Calculated properties

Q: What does Pollmann-Büttner model on r²SCAN, with the ions' screening give for orthorhombic NaMgN (space group Pbcm)?
A: The direct exciton binding energy including phonon screening is 0.0093 eV and the exciton radius for the direct transition with phonon screening is 30.4 Å.

Task: estimate the Pollmann-Büttner model on r²SCAN, with the ions' screening result for tetragonal LiZnIn$_{2}$P$_{3}$ (space group I$\bar{4}$m2).
Answer: direct exciton binding energy including phonon screening 0.0051 eV and exciton radius for the direct transition with phonon screening 100.6 Å